- NbV [Cmmm], -2.4% biaxial strain in the (010) plane: PBE longest center-to-vertex distance in the Nb coordination polyhedron 3.167 Å, lattice strain Δd/d0 of the (010) planes 2.798 %
- Y2TaNbO8 [C2, #5], +1.5% biaxial strain in the (010) plane: PBE longest center-to-vertex distance in the Nb coordination polyhedron 1.940 Å, lattice strain Δd/d0 of the (010) planes -1.068 %
- TiNbAl6 [Cmmm, #65], -1% uniaxial strain along [100]: PBE longest center-to-vertex distance in the Nb coordination polyhedron 2.893 Å, mean lateral strain ε_lat 0.113 %
- Hf3NbO8 [Pmm2, #25]: PBE longest center-to-vertex distance in the Nb coordination polyhedron 2.042 Å